formula, symmetry, system, theory, remark, theoretical band-gap energy [eV]
SrPb2S3, No. 164, same cell size and shape as Ba2SrS3, DFT-HSE06, -, 1.99
In5AlAs6, P3m1, "-2.25% uniaxial strain along [1-100], other dimensions held", DFT-PBEsol, -, 0.00
Zr2CSb, P63/mmc, -, DFT-HSE06, -, 0.00
BeSr2P2, No. 36, -, DFT-HSE06, doubtful, 0.26
Cr4N, No. 65, at p = 2.5 GPa, AM05, -, 0.00
BiCdCs, No. 129, applied [100]–[001] shear of +1.8%, BEEF-vdW, -, 0.00
FeMnB2, No. 38, +4.5% biaxial strain parallel to (001), HISS, -, 0.00
Ni2SiO4 spinel, -, -0.8% biaxial strain parallel to (110), DFT-HSE06, -, 4.62
ordered KAl0.5Ga0.5Te2, No. 121, -, DFT-HSE06, -, 1.90
TaO, No. 129, -, DFT-HSE06, -, 0.00
Cs2GeF2Cl4, No. 139, at p = 2 GPa, DFT-HSE06, -, 4.27
Rh2Mg2Ge, No. 12, -, HSE12s, -, 0.00